DFT results

At the HSE06 level, C8Si7Sn (space group No. 42) shows a calculated widest gap near the Fermi level of 2.161 eV and a calculated gap between filled and empty levels of 2.161 eV.
According to HSE06, S substituting for P in CoPSe (space group P21/c) (1 in 8) has a calculated widest gap near the Fermi level of 0.627 eV and a calculated gap between filled and empty levels of 0.000 eV.